We ran r²SCAN+rVV10 on a C atom (bonded to 2 H, C and Al, and to Ga of the surface) of intact adsorbed AlEt3 on clean GaN(10$\bar{1}$0) (1.01 nm⁻² coverage) (remark: at best metastable, as a reacted form is lower) and found that its C–H bond length is 1.10 Å, its bond length d(C-C) is 1.54 Å, its C–Al bond length is 2.23 Å, its C–Ga bond length to the surface is 2.18 Å and its vertical offset Δz from the highest non-H atom of the pre-adsorption surface is 2.1 Å.
When a C atom (bonded to H, O and 2 C) of intact adsorbed iPrOH on hydroxylated monoclinic HfO2(-111), with 2.3 terminal OH, 2.3 bridging OH and 2.3 H2O per nm² (coverage 0.76 per nm²) is calculated with r²SCAN+rVV10, the C–H bond length is 1.10 Å, the C–O bond length is 1.45 Å, the bond length d(C-C) is 1.51 Å and the vertical offset Δz from the highest non-H atom of the pre-adsorption surface is 1.5 Å.
When a C atom (bonded to 3 H and C) of intact adsorbed acetic acid on bare In0.5Ga0.5As(110) (coverage 0.69 per nm²) is calculated with r²SCAN+rVV10 (remark: the alloy is an ordered stand-in), the C–H bond length is 1.09 Å, the bond length d(C-C) is 1.48 Å and the vertical offset Δz from the highest non-H atom of the pre-adsorption surface is 2.6 Å.
We ran r²SCAN+rVV10 on a C atom (bonded to H and 2 C) of intact adsorbed hexafluoroacetylacetone (enol) on bare (010) β-Ga$_2$O$_3$ (0.73 nm⁻² coverage) (remark: the surface is metastable, as it has a lower form; at best metastable, as a reacted form is lower; a bond of the surface opens) and found that its C–H bond length is 1.08 Å, its minimum C–C bond length is 1.33 Å, its maximum bond distance r$_{max}$(C–C) is 1.51 Å and its vertical offset Δz from the highest non-H atom of the pre-adsorption surface is 2.3 Å.